| crystal | space group | functional | remark | result |
|---|---|---|---|---|
| AgHg2InS4 | Cm | r²SCAN with spin–orbit coupling | The undoped crystal's own electrons and holes change the coefficient by 10 μV/K or more up to 10¹⁹ per cm³ at 300 K, up to 10²⁰ at 600 K and up to 10²⁰ at 900 K, and the second set's often at heavier doping and lower temperature too. Those values, of which some even have their sign reversed, hang on the gap, and on giving electrons and holes the same relaxation time. r2SCAN usually makes a gap too narrow. HSE06 gives these bands a gap of 0.68 eV | undoped conductivity over relaxation time (300 K) 0.29 ×10¹⁸ per Ω m s; undoped conductivity over relaxation time (600 K) 1.3 ×10¹⁸ per Ω m s; undoped conductivity over relaxation time (900 K) 2.7 ×10¹⁸ per Ω m s |
| MgZn2P2 | No. 164 | r²SCAN with spin–orbit coupling | The undoped crystal's own electrons and holes change the coefficient by 10 μV/K or more up to 10¹⁸ per cm³ at 900 K, and the second set's often at heavier doping and lower temperature too. Those values hang on the gap, and on giving electrons and holes the same relaxation time. r2SCAN usually makes a gap too narrow. HSE06 gives these bands a gap of 1.22 eV | undoped conductivity over relaxation time (600 K) 0.0017 ×10¹⁸ per Ω m s; undoped conductivity over relaxation time (900 K) 0.062 ×10¹⁸ per Ω m s |
| Cu2HgSnTe2Se2 | No. 5 | r²SCAN with spin–orbit coupling | The undoped crystal's own electrons and holes change the coefficient by 10 μV/K or more up to 10¹⁹ per cm³ at 300 K, up to 10²⁰ at 600 K and up to 10²⁰ at 900 K, and the second set's often at heavier doping and lower temperature too. Those values, of which some even have their sign reversed, hang on the overlap, and on giving electrons and holes the same relaxation time. r2SCAN can close a real gap. HSE06 gives these bands a gap of 0.27 eV | undoped conductivity over relaxation time (best conducting, 300 K) 1.8 ×10¹⁸ per Ω m s; undoped conductivity over relaxation time (best conducting, 600 K) 4.5 ×10¹⁸ per Ω m s; undoped conductivity over relaxation time (best conducting, 900 K) 8.2 ×10¹⁸ per Ω m s; undoped conductivity over relaxation time (second, 300 K) 1.8 ×10¹⁸ per Ω m s; undoped conductivity over relaxation time (second, 600 K) 4.5 ×10¹⁸ per Ω m s; undoped conductivity over relaxation time (second, 900 K) 8.0 ×10¹⁸ per Ω m s |
| LuB2C2 | No. 127 | HSE06 with spin–orbit coupling | - | undoped conductivity over relaxation time (a, 300 K) 650 ×10¹⁸ per Ω m s; undoped conductivity over relaxation time (a, 600 K) 650 ×10¹⁸ per Ω m s; undoped conductivity over relaxation time (a, 900 K) 650 ×10¹⁸ per Ω m s; undoped conductivity over relaxation time (c, 300 K) 590 ×10¹⁸ per Ω m s; undoped conductivity over relaxation time (c, 600 K) 590 ×10¹⁸ per Ω m s; undoped conductivity over relaxation time (c, 900 K) 600 ×10¹⁸ per Ω m s |
| AgAuP3 | No. 12 | r²SCAN with spin–orbit coupling | The undoped crystal's own electrons and holes change the coefficient by 10 μV/K or more up to 10¹⁸ per cm³ at 300 K, up to 10¹⁹ at 600 K and up to 10²⁰ at 900 K, and the second set's often at heavier doping and lower temperature too. Those values, of which some even have their sign reversed, hang on the gap, and on giving electrons and holes the same relaxation time. r2SCAN usually makes a gap too narrow. HSE06 gives these bands a gap of 0.56 eV | undoped conductivity over relaxation time (best conducting, 300 K) 0.072 ×10¹⁸ per Ω m s; undoped conductivity over relaxation time (best conducting, 600 K) 1.1 ×10¹⁸ per Ω m s; undoped conductivity over relaxation time (best conducting, 900 K) 3.3 ×10¹⁸ per Ω m s; undoped conductivity over relaxation time (second, 300 K) 0.026 ×10¹⁸ per Ω m s; undoped conductivity over relaxation time (second, 600 K) 0.40 ×10¹⁸ per Ω m s; undoped conductivity over relaxation time (second, 900 K) 1.3 ×10¹⁸ per Ω m s |
| Zn2SnGeN4 | No. 82 | r²SCAN with spin–orbit coupling | The undoped crystal's own electrons and holes change the coefficient by 10 μV/K or more up to 10¹⁸ per cm³ at 900 K, and the second set's often at heavier doping and lower temperature too. Those values hang on the gap, and on giving electrons and holes the same relaxation time. r2SCAN usually makes a gap too narrow. HSE06 gives these bands a gap of 2.03 eV | undoped conductivity over relaxation time (a, 900 K) 0.0089 ×10¹⁸ per Ω m s; undoped conductivity over relaxation time (c, 900 K) 0.0092 ×10¹⁸ per Ω m s |
| BaAu2P4 | No. 70 | HSE06 with spin–orbit coupling | - | undoped conductivity over relaxation time (a, 600 K) 0.017 ×10¹⁸ per Ω m s; undoped conductivity over relaxation time (a, 900 K) 0.34 ×10¹⁸ per Ω m s; undoped conductivity over relaxation time (b, 600 K) 0.013 ×10¹⁸ per Ω m s; undoped conductivity over relaxation time (b, 900 K) 0.25 ×10¹⁸ per Ω m s; undoped conductivity over relaxation time (c, 600 K) 0.0024 ×10¹⁸ per Ω m s; undoped conductivity over relaxation time (c, 900 K) 0.042 ×10¹⁸ per Ω m s |
| Ag6SiO4(SeO4) | No. 141 | HSE06 with spin–orbit coupling | - | undoped conductivity over relaxation time (a, 600 K) 0.0015 ×10¹⁸ per Ω m s; undoped conductivity over relaxation time (a, 900 K) 0.037 ×10¹⁸ per Ω m s; undoped conductivity over relaxation time (c, 600 K) 0.0017 ×10¹⁸ per Ω m s; undoped conductivity over relaxation time (c, 900 K) 0.043 ×10¹⁸ per Ω m s |
| stannite Cu2CdSiTe4 | I-42m | HSE06 with spin–orbit coupling | - | undoped conductivity over relaxation time (600 K) 0.00012 ×10¹⁸ per Ω m s; undoped conductivity over relaxation time (900 K) 0.0078 ×10¹⁸ per Ω m s |
| CuSnAsS4 | No. 74 | HSE06 with spin–orbit coupling | - | undoped conductivity over relaxation time (a, 600 K) 0.016 ×10¹⁸ per Ω m s; undoped conductivity over relaxation time (a, 900 K) 0.24 ×10¹⁸ per Ω m s; undoped conductivity over relaxation time (b, 600 K) 0.012 ×10¹⁸ per Ω m s; undoped conductivity over relaxation time (b, 900 K) 0.19 ×10¹⁸ per Ω m s; undoped conductivity over relaxation time (c, 600 K) 0.011 ×10¹⁸ per Ω m s; undoped conductivity over relaxation time (c, 900 K) 0.18 ×10¹⁸ per Ω m s |
| Ba2Ca3Bi4 | No. 14 | r²SCAN with spin–orbit coupling | The undoped crystal's own electrons and holes change the coefficient by 10 μV/K or more up to 10¹⁸ per cm³ at 300 K, up to 10¹⁹ at 600 K and up to 10²⁰ at 900 K, and the second set's often at heavier doping and lower temperature too. Those values hang on the gap, and on giving electrons and holes the same relaxation time. r2SCAN usually makes a gap too narrow. HSE06 gives these bands a gap of 0.31 eV | undoped conductivity over relaxation time (third, 300 K) 0.020 ×10¹⁸ per Ω m s; undoped conductivity over relaxation time (third, 600 K) 0.47 ×10¹⁸ per Ω m s; undoped conductivity over relaxation time (third, 900 K) 1.4 ×10¹⁸ per Ω m s |
| RhSbP | No. 14 | r²SCAN with spin–orbit coupling | The undoped crystal's own electrons and holes change the coefficient by 10 μV/K or more up to 10¹⁸ per cm³ at 600 K and up to 10¹⁹ at 900 K, and the second set's often at heavier doping and lower temperature too. Those values hang on the gap, and on giving electrons and holes the same relaxation time. r2SCAN usually makes a gap too narrow. HSE06 gives these bands a gap of 0.71 eV | undoped conductivity over relaxation time (best conducting, 300 K) 0.00028 ×10¹⁸ per Ω m s; undoped conductivity over relaxation time (best conducting, 600 K) 0.14 ×10¹⁸ per Ω m s; undoped conductivity over relaxation time (best conducting, 900 K) 1.4 ×10¹⁸ per Ω m s; undoped conductivity over relaxation time (second, 300 K) 0.00017 ×10¹⁸ per Ω m s; undoped conductivity over relaxation time (second, 600 K) 0.080 ×10¹⁸ per Ω m s; undoped conductivity over relaxation time (second, 900 K) 0.83 ×10¹⁸ per Ω m s |
| half-Heusler ZrNiGe | No. 216 | r²SCAN with spin–orbit coupling | The undoped crystal's own electrons and holes change the coefficient by 10 μV/K or more up to 10¹⁸ per cm³ at 600 K and up to 10¹⁹ at 900 K, and the second set's often at heavier doping and lower temperature too. Those values, of which some even have their sign reversed, hang on the gap, and on giving electrons and holes the same relaxation time. HSE06 gives these bands a gap of 0.82 eV | undoped conductivity over relaxation time (600 K) 0.0075 ×10¹⁸ per Ω m s; undoped conductivity over relaxation time (900 K) 0.18 ×10¹⁸ per Ω m s |
| AgCuZnSnTe4 | No. 82 | HSE06 with spin–orbit coupling | - | undoped conductivity over relaxation time (300 K) 0.0081 ×10¹⁸ per Ω m s; undoped conductivity over relaxation time (600 K) 0.30 ×10¹⁸ per Ω m s; undoped conductivity over relaxation time (900 K) 1.3 ×10¹⁸ per Ω m s |
| Ga4AlSb5 | R3m | HSE06 with spin–orbit coupling | - | undoped conductivity over relaxation time (600 K) 0.0017 ×10¹⁸ per Ω m s; undoped conductivity over relaxation time (900 K) 0.043 ×10¹⁸ per Ω m s |
| full-Heusler Ba2AuSb | - | HSE06 with spin–orbit coupling | - | undoped conductivity over relaxation time (600 K) 0.0037 ×10¹⁸ per Ω m s; undoped conductivity over relaxation time (900 K) 0.12 ×10¹⁸ per Ω m s |